Calculated properties

formula  space group  method  remark  average DOS within approximately ±0.2 eV of the Fermi level [states/eV per atom]  average electron speed at the Fermi level [10⁵ m/s]  spin polarisation near the Fermi level [%]
CrCoPd2  P4/mmm  DFT-r2SCAN  doubtful  0.921  3.743  10.36